WC run on Sr2Au2AsPO8 (space group Amm2) finished: atomic volume = 14.5 A^3/atom